At the r2SCAN+rVV10 level, NaAlP<sub>2</sub>S<sub>6</sub> [No. 43] shows a heat of formation of -0.77 eV atom⁻¹.

At the Boltzmann equation in r2SCAN level, Ba3In2O6 [I4/mmm] shows a fraction of the phonon thermal conductivity carried by interband tunneling at 300 K (r2SCAN BTE) of 15.30 %, a lattice thermal conductivity anisotropy ratio κ<sub>max</sub>/κ<sub>min</sub> at 300 K (BTE, r2SCAN) of 1.38, a r2SCAN BTE phonon thermal conductivity κ<sub>ph</sub> in the direction of poorest heat conduction at 300 K of 1.90 W/mK, a mean relative phonon linewidth at 300 K (BTE, r2SCAN) of 5.74 %, a lattice thermal conductivity (κ<sub>xx</sub> + κ<sub>yy</sub> + κ<sub>zz</sub>)/3 at 300 K (r2SCAN, BTE) of 2.38 W/mK and a mean phonon thermal conductivity κ<sub>ph</sub> at 300 K and 20 nm grain size calculated with the r2SCAN functional of 1.55 W/mK.

According to DFT (r2SCAN), KCu6P2 [P4/mmm] has a mean atomic volume of 16.3 A^3/atom.

According to hybrid DFT (HSE06), AgCdGaTe3 [Cm] has a BTE-calculated κ<sub>latt</sub> in the direction of easiest heat flow at 300 K (DFT-HSE06) of 2.37 W/mK.

At the DFT (r2SCAN) level, Fe<sub>2</sub>MoAl [No. 225] (wavelength: 633, thickness: 10) shows a yellowness (b*) of -3, a CIELAB chroma of 4, an integrated solar absorptance A<sub>sol</sub> of an optically flat surface of 41 % and a T<sub>vis</sub> (daylight, 10 nm thick film) of 18 %.

At the DFT (r2SCAN) level, Ho2W2C3 [C2/m] (remark: 4f levels left out) shows a calculated band gap of 0.00 eV.

At the Boltzmann equation in r2SCAN+U, with Ti's mass set to 125 level, CrTi<sub>2</sub>O<sub>5</sub> [No. 2] (temperature: 600, mass of: Ti, mass: 125.0) (remark: without scattering by spins) shows a r2SCAN+U Boltzmann-transport lattice thermal conductivity κ<sub>lat</sub> at 600 K, averaged over x, y and z, with the mass of one element artificially changed of 5.37 W/mK, a κ<sub>L</sub> along the highest-κ<sub>L</sub> direction with one element's mass modified (BTE, r²SCAN+U, 600 K) of 5.56 W/mK, a lowest directional κ<sub>L</sub> at 600 K (r2SCAN+U, phonon BTE, one element's mass altered) of 5.08 W/mK, a κ<sub>L</sub>,max/κ<sub>L</sub>,min at 600 K with the mass of one element modified (r²SCAN+U, BTE) of 1.09, a mean lattice thermal conductivity κ<sub>l</sub> at 600 K with all elements monoisotopic and one assigned a different mass (Boltzmann transport, r2SCAN with a Hubbard U) of 5.40 W/mK and a κ<sub>lat</sub>(600 K) along the a axis from the BTE with r2SCAN+U force constants and mass substitution on one element of 5.25 W/mK.

According to DFT (r2SCAN), Ba<sub>3</sub>MgRu<sub>2</sub>O<sub>9</sub> [No. 194] has a heat of formation of -2.34 eV atom⁻¹.

According to DFT (r2SCAN), antiperovskite Y<sub>3</sub>AlC has a volumetric mass density of 4.35 g/cm3, an E<sub>hull</sub> (compound itself excluded from the hull) of -92 meV per atom, a cohesive energy of 5.25 eV atom⁻¹ and a total density of states (TDOS) at E<sub>F</sub> of 0.09 per eV per atom.

According to DFT (r2SCAN), Sc<sub>2</sub>Cu<sub>2</sub>In [No. 127] has a volumetric mass density of 6.16 g/cm3, an E<sub>hull</sub> (compound itself excluded from the hull) of -36 meV per atom, a cohesive energy of 4.07 eV atom⁻¹ and a total density of states (TDOS) at E<sub>F</sub> of 0.69 per eV per atom.

At the r2SCAN, with independent particles level, Tm5Zn2Te2 [Cmce] shows a k<sub>film</sub>(365 nm) of 1.42 and an optical constant n of the film at a wavelength of 365 nm of 2.48.

According to DFT (r2SCAN), a (001)-oriented LiCa<sub>3</sub>Ga<sub>3</sub> surface [No. 12] has a surface formation energy of 0.72 J/m2.

According to HSE06, on the structure from r2SCAN, of the electrons alone, at long wavelengths, BaAu<sub>2</sub>O<sub>4</sub> [No. 88] has a refractive index n (HSE06) of 2.298 and a HSE06 birefringence of 0.318.

At the hybrid DFT (HSE06) level, Sc<sub>2</sub>SO<sub>6</sub> [No. 19] (temperature: 300) shows a BTE-calculated κ<sub>latt</sub> in the direction of easiest heat flow at 300 K (DFT-HSE06) of 4.81 W/mK, an average isotopically pure lattice thermal conductivity at 300 K (BTE, HSE06) of 4.60 W/mK, a relative weight of the four-phonon channel in the scattering of phonons that carry heat, from HSE06-based Boltzmann transport at 300 K of 4.0 %, a MFP below which phonons contribute 50% of κ<sub>lat</sub> at 300 K (HSE06, BTE) of 23.7 nm, a lattice thermal conductivity along the a axis at 300 K from the Boltzmann transport equation with HSE06 of 4.70 W/mK and a lattice thermal conductivity κ<sub>b</sub> at 300 K from HSE06 BTE calculations of 4.25 W/mK.

According to Boltzmann equation in r2SCAN, SrY2O4 [Pnma] has a fraction of the phonon thermal conductivity carried by interband tunneling at 300 K (r2SCAN BTE) of 10.62 %, a lattice thermal conductivity anisotropy ratio κ<sub>max</sub>/κ<sub>min</sub> at 300 K (BTE, r2SCAN) of 2.45, a r2SCAN BTE phonon thermal conductivity κ<sub>ph</sub> in the direction of poorest heat conduction at 300 K of 2.93 W/mK, a mean relative phonon linewidth at 300 K (BTE, r2SCAN) of 2.40 %, a lattice thermal conductivity (κ<sub>xx</sub> + κ<sub>yy</sub> + κ<sub>zz</sub>)/3 at 300 K (r2SCAN, BTE) of 4.41 W/mK and a mean phonon thermal conductivity κ<sub>ph</sub> at 300 K and 20 nm grain size calculated with the r2SCAN functional of 2.44 W/mK. Experiment gives it a thermal conductivity of 7.6 W/(m K) (polycrystal, 300 K, 98.8% dense, laser flash).

At the PBEsol, from the optical spectrum level, AlNb3N4 [Pm-3m] (wavelength: 800, thickness: 10) shows a plasma frequency of the Drude term of 8.36 eV.

According to DFT (r2SCAN), MoBe<sub>3</sub> [No. 166] has a mean atomic volume of 9.6 A^3/atom.

According to r2SCAN+rVV10, CuHg<sub>2</sub>AlTe<sub>4</sub> [No. 82] has a magnetization M of 0.00 μB per atom.

According to DFT (r2SCAN), ScTiAs [P4/nmm] has a volumetric mass density of 5.20 g/cm3, an E<sub>hull</sub> (compound itself excluded from the hull) of -57 meV per atom, a cohesive energy of 4.98 eV atom⁻¹ and a total density of states (TDOS) at E<sub>F</sub> of 0.78 per eV per atom.

According to DFT (r2SCAN), Sr<sub>6</sub>Mg<sub>23</sub> [No. 225] has a volumetric mass density of 2.18 g/cm3, an E<sub>hull</sub> (compound itself excluded from the hull) of -4 meV per atom, a cohesive energy of 1.81 eV atom⁻¹ and a total density of states (TDOS) at E<sub>F</sub> of 0.64 per eV per atom.

At the PBE0 level, CaY<sub>2</sub>BeO<sub>5</sub> [No. 33] shows a calculated band gap of 6.52 eV.

According to hybrid DFT (HSE06), InB<sub>3</sub>O<sub>6</sub> [No. 72] has a calculated band gap of 4.28 eV.

According to strained cells' levels (r2SCAN, without spin-orbit coupling), wurtzite ZnTe (temperature: 600, bands: hse06, carriers: holes, doping: 19) has a hole deformation potential Ξ<sub>h</sub> of 2.4 eV.

According to DD-r2SCANH with spin-orbit coupling, CuSc<sub>5</sub>S<sub>8</sub> [No. 216] has a calculated band gap of 2.15 eV.

At the r2SCAN+rVV10 level, a (001)-oriented Ba<sub>2</sub>Sb surface [No. 139] shows a surface formation energy of 0.45 J/m2.

According to DFT (r2SCAN), a (01-12)-oriented Y<sub>2</sub>Fe<sub>12</sub>Co<sub>5</sub> surface [No. 166] has a surface formation energy of 2.21 J/m2.

At the r2SCAN+rVV10 level, PtGeTe [No. 198] shows a calculated band gap of 0.39 eV.

According to DFT (r2SCAN), Cr<sub>5</sub>SiB<sub>2</sub> [No. 140] has a heat of formation of -0.27 eV atom⁻¹.

According to hybrid DFT (HSE06), Sc2O2Se [P63/mmc] has a calculated lowest direct bandgap of 2.81 eV and a calculated band gap including spin-orbit coupling of 2.03 eV.

According to r2SCAN's bands fitted to HSE06's (with spin-orbit coupling), wurtzite-derived Zn<sub>2</sub>PN<sub>3</sub> (temperature: 600, bands: hse06, doping: 19) has an E<sub>g</sub> used (HSE06+SOC, < 0 for band overlap) of 4.17 eV.

According to DFT (r2SCAN), InNb3O9 [Cc] has a magnetization M of 0.00 μB per atom.

At the DFT (r2SCAN) level, Y<sub>4</sub>Pd<sub>3</sub>Ga<sub>16</sub> [No. 123] shows a mean atomic volume of 18.2 A^3/atom.